Calculated properties

At the HSE06 + SOC level, mobile electrons in rhombohedral MgZnSeS (R3m) shows a Seebeck coefficient α for a doping density of 1e+18/cm³ at 600 K of -366 μV/K, a Seebeck coefficient α for a doping density of 1e+19/cm³ at 600 K of -180 μV/K and a Seebeck coefficient α for a doping density of 1e+20/cm³ at 600 K of -56 μV/K.

At the HSE06 + SOC level, holes in Ag2Zn3F8 (C2/m) (remark: The holes are so heavy that they may hop rather than move in bands, which the calculation assumes) shows a Seebeck coefficient α for a doping density of 1e+18/cm³ at 600 K of 825 μV/K, a Seebeck coefficient α for a doping density of 1e+19/cm³ at 600 K of 627 μV/K, a Seebeck coefficient α for a doping density of 1e+20/cm³ at 600 K of 428 μV/K and a Seebeck coefficient α for a doping density of 1e+21/cm³ at 600 K of 229 μV/K.

At the r²SCAN + SOC level, p-type transport in trigonal CaCO3 (P321) shows a Seebeck coefficient α for a doping density of 1e+18/cm³ at 600 K of 832 μV/K, a Seebeck coefficient α for a doping density of 1e+19/cm³ at 600 K of 634 μV/K, a Seebeck coefficient α for a doping density of 1e+20/cm³ at 600 K of 436 μV/K and a Seebeck coefficient α for a doping density of 1e+21/cm³ at 600 K of 240 μV/K.

According to HSE06 + SOC, p-type transport in monoclinic copper niobium oxide (CuNbO3) (P21/c) has a Seebeck coefficient α for a doping density of 1e+18/cm³ at 600 K of 784 μV/K, a Seebeck coefficient α for a doping density of 1e+19/cm³ at 600 K of 585 μV/K, a Seebeck coefficient α for a doping density of 1e+20/cm³ at 600 K of 387 μV/K and a Seebeck coefficient α for a doping density of 1e+21/cm³ at 600 K of 192 μV/K.

According to r²SCAN + SOC, p-type transport in cubic magnesium zirconium oxide (Mg6ZrO8) (Fm-3m) has a Seebeck coefficient α for a doping density of 1e+18/cm³ at 600 K of 856 μV/K, a Seebeck coefficient α for a doping density of 1e+19/cm³ at 600 K of 657 μV/K, a Seebeck coefficient α for a doping density of 1e+20/cm³ at 600 K of 459 μV/K and a Seebeck coefficient α for a doping density of 1e+21/cm³ at 600 K of 259 μV/K.

At the HSE06 + SOC level, p-type transport in monoclinic ordered In0.5Al0.5Se (C2/c) shows a Seebeck coefficient α for a doping density of 1e+18/cm³ at 600 K of 515 μV/K, a Seebeck coefficient α for a doping density of 1e+19/cm³ at 600 K of 341 μV/K, a Seebeck coefficient α for a doping density of 1e+20/cm³ at 600 K of 161 μV/K and a Seebeck coefficient α for a doping density of 1e+21/cm³ at 600 K of 58 μV/K.

According to r²SCAN + SOC, p-type transport in cubic barium palladium hafnium oxide (Ba2PdHfO6) (Fm-3m) (remark: The undoped crystal's own electrons and holes change the coefficient by 10 μV/K or more up to 10¹⁸ per cm³ at 900 K, and the second set's often at heavier doping and lower temperature too. Those values hang on the gap, and on giving electrons and holes the same relaxation time. r2SCAN usually makes a gap too narrow. HSE06 gives these bands a gap of 2.85 eV) has a Seebeck coefficient α for a doping density of 1e+18/cm³ at 600 K of 839 μV/K, a Seebeck coefficient α for a doping density of 1e+19/cm³ at 600 K of 640 μV/K, a Seebeck coefficient α for a doping density of 1e+20/cm³ at 600 K of 443 μV/K and a Seebeck coefficient α for a doping density of 1e+21/cm³ at 600 K of 250 μV/K.

According to HSE06 + SOC, p-type transport in monoclinic yttrium scandium nitride (YSc5N6) (C2/m) has a Seebeck coefficient α for a doping density of 1e+18/cm³ at 600 K of 586 μV/K, a Seebeck coefficient α for a doping density of 1e+19/cm³ at 600 K of 390 μV/K, a Seebeck coefficient α for a doping density of 1e+20/cm³ at 600 K of 203 μV/K and a Seebeck coefficient α for a doping density of 1e+21/cm³ at 600 K of 67 μV/K.

At the HSE06 + SOC level, p-type transport in orthorhombic Ag3PSe4 (Pmn21) shows a Seebeck coefficient α for a doping density of 1e+18/cm³ at 600 K of 694 μV/K, a Seebeck coefficient α for a doping density of 1e+19/cm³ at 600 K of 496 μV/K, a Seebeck coefficient α for a doping density of 1e+20/cm³ at 600 K of 300 μV/K and a Seebeck coefficient α for a doping density of 1e+21/cm³ at 600 K of 117 μV/K.

According to HSE06 + SOC, mobile electrons in 21R-SiC (R3m) has a Seebeck coefficient α for a doping density of 1e+18/cm³ at 600 K of -594 μV/K, a Seebeck coefficient α for a doping density of 1e+19/cm³ at 600 K of -396 μV/K, a Seebeck coefficient α for a doping density of 1e+20/cm³ at 600 K of -199 μV/K and a Seebeck coefficient α for a doping density of 1e+21/cm³ at 600 K of -63 μV/K.

According to r²SCAN + SOC, p-type transport in trigonal CaSiTeO6 (P312) (remark: The holes are so heavy that they may hop rather than move in bands, which the calculation assumes) has a Seebeck coefficient α for a doping density of 1e+18/cm³ at 600 K of 882 μV/K, a Seebeck coefficient α for a doping density of 1e+19/cm³ at 600 K of 684 μV/K, a Seebeck coefficient α for a doping density of 1e+20/cm³ at 600 K of 486 μV/K and a Seebeck coefficient α for a doping density of 1e+21/cm³ at 600 K of 288 μV/K.

According to HSE06 + SOC, p-type transport in orthorhombic Sr3Se2S (Immm) has a Seebeck coefficient α for a doping density of 1e+18/cm³ at 600 K of 600 μV/K, a Seebeck coefficient α for a doping density of 1e+19/cm³ at 600 K of 404 μV/K, a Seebeck coefficient α for a doping density of 1e+20/cm³ at 600 K of 218 μV/K and a Seebeck coefficient α for a doping density of 1e+21/cm³ at 600 K of 84 μV/K.